First-principles data

NiAg (Pmma), spins ferromagnetic / DFT (LDA) (remark: doubtful: it includes the strain energy of another functional's geometry) / formation energy 0.28 eV atom⁻¹
tetragonal RbMg4Bi3 (P4/mmm) / DFT (r2SCAN) / directionally averaged hole effective mass (harmonic mean) 0.462 m_0